Simulation summary

formula & space group & system & functional & remark & formation energy E_f [eV] \\
\hline
Tl4ZrTe4 & C2/m & neutral Tl vacancy (5-fold site), 27-atom cell, from the pure elements & DFT-HSE06 & doubtful: it includes the strain energy of another functional's geometry & 1.17 \\
ZnPt2Y & P4/mmm, No. 123 & neutral Pt vacancy defect, 32-atom supercell, elemental reference states & r²SCAN+SOC & - & 1.66 \\
Hf3Nb4C2N5 & Cm & neutral N vacancy (site 3 of 5), 42-atom cell, from the pure elements & DFT-HSE06 & doubtful: it includes the strain energy of another functional's geometry & 2.88 \\
AuGa5Te8 & C2 & neutral Te interstitial, 56-atom cell, from the pure elements & DFT-r2SCAN & - & 2.01 \\
Sr3SeTe2 & P-3m1 & neutral Sr vacancy (next to 3 Se and 3 Te), 24-atom cell, from the pure elements & DFT-r2SCAN & - & 6.68 \\
W4Nb3 & R-3m, No. 166 & neutral W-on-Nb antisite (next to 4 Nb and 4 W), supercell size: 28 atoms, chemical potential limit: W-rich & PET-OMAD-S (machine-learned potential) & - & -0.10 \\
In7AlPAs7 & Pmm2 & neutral In-on-As antisite (site 7 of 7), 32-atom cell, from the pure elements & PET-OMat-S (machine-learned potential) & - & 1.83 \\
Cu4Ni3 & I4/mmm, No. 139 & neutral H at an interstitial site, supercell size: 35 atoms, chemical potential limit: Cu-rich & DFT-PBEsol & - & -0.24 \\